DFT results

orthorhombic IrSi (iridium monosilicide) (space group Pnma, #62), Co diffusion via vacancies, at an Ir lattice site with a paired Ir vacancy, cell axes ordered b < a < c; r²SCAN (remark: not checked against measurements; activation energies built on it missed their lab check); E_m along [010]: 2.91 eV; upper bound on the migration barrier within the (100) plane: 3.10 eV; upper bound on the barrier to 3D long-range migration, E_m: 3.19 eV; E_saddle,max (solute hops) − E_min (solute–vacancy pair): 2.62 eV
diffusion of the interstitial C along the coincidence interface of Al3Sc(111) with Ta-terminated WC-type TaN(0001), matched at 1:4 surface cells, rotated by 0°, TaN strained by -1.6% and -1.6%; GGA-PBEsol (remark: the same calculation in r2SCAN missed its lab check; an idealized interface); E_m along [10-1]: 1.94 eV; E_m along [-12-1]: 1.94 eV; excess migration barrier over bulk for the easiest direction: 0.03 eV; migration barrier in the easiest direction minus the bulk's, plus the segregation energy: -0.69 eV
diffusion of the pair of substitutional Cu and a vacancy on Ru sites in bulk CsCl-type RuAl; RPBE (remark: not checked against measurements); E_mig: 2.11 eV
diffusion of the pair of substitutional P and a vacancy on Si sites in bulk MnP-type NiSi; RPBE (remark: not checked against measurements); E_mig: 1.38 eV
RhSi (space group Pnma), Cd migration by the vacancy mechanism, on Si's site, paired with a vacancy of Si, axes b < a < c; PBEsol on r²SCAN geometries (remark: not checked against measurements; activation energies built on it missed their lab check); E_m along [010]: 1.13 eV; upper bound on the barrier to 3D long-range migration, E_m: 2.39 eV; E_saddle,max (solute hops) − E_min (solute–vacancy pair): 0.48 eV
diffusion of the pair of substitutional B and a vacancy on Si sites along the (103)[010] symmetric tilt grain boundary in C11b MoSi2; GGA-PBEsol (remark: not checked against measurements); E_m along [010]: 1.21 eV; E_m along [-301]: 2.16 eV; excess migration barrier over bulk for the easiest direction: 0.60 eV; migration barrier in the easiest direction minus the bulk's, plus the segregation energy: -1.43 eV
orthorhombic TiSi2 (titanium disilicide) (space group Fddd, #70), Ir diffusion via vacancies, starting from Ir_Si + V_Si, lowest-energy pair with Ir moved to the Ti site, axes a < b < c; r²SCAN (remark: not checked against measurements; activation energies built on it missed their lab check); 3D migration barrier: 1.36 eV; E_saddle,max (solute hops) − E_min (solute–vacancy pair): 1.36 eV
cubic IrAl (space group Pm-3m, #221), Y diffusion via vacancies, substitutional on the Al site, paired with V_Al; RPBE on r²SCAN geometries (remark: not checked against measurements; activation energies built on it missed their lab check); 3D migration barrier: 2.01 eV; E_saddle,max (solute hops) − E_min (solute–vacancy pair): 2.01 eV
cubic Mo3Si (trimolybdenum silicide) (space group Pm-3n, #223), Hf diffusion via vacancies, substitutional on the Mo site, paired with V_Mo; optB86b-vdW on r²SCAN geometries (remark: not checked against measurements; activation energies built on it missed their lab check); 3D migration barrier: 3.47 eV; E_saddle,max (solute hops) − E_min (solute–vacancy pair): 3.47 eV
diffusion of the pair of substitutional Sb and a vacancy on Si sites in bulk tetragonal WSi2; GGA-PBEsol (remark: the same calculation in r2SCAN missed its lab check); E_mig: 1.06 eV
diffusion of the pair of substitutional S and a vacancy on Si sites along the coincidence interface of tetragonal WSi2(110) with Si-terminated 3C-SiC(111), 4:9 lattice match, 0.2° rotation, strains of -1.7% and -2.5% in SiC; RPBE (remark: the same calculation in r2SCAN missed its lab check; an idealized interface); E_m along [-111]: 1.98 eV; migration activation energy in-plane, at right angles to [-111]: 1.98 eV; excess migration barrier over bulk for the easiest direction: 0.82 eV; migration barrier in the easiest direction minus the bulk's, plus the segregation energy: -0.53 eV
NbC (space group Fm-3m), La migration by the vacancy mechanism, on Nb's site, paired with a vacancy of Nb; optB86b-vdW on r²SCAN geometries (remark: not checked against measurements; an upper bound; activation energies built on it missed their lab check); 3D migration barrier: 4.44 eV; E_saddle,max (solute hops) − E_min (solute–vacancy pair): 3.51 eV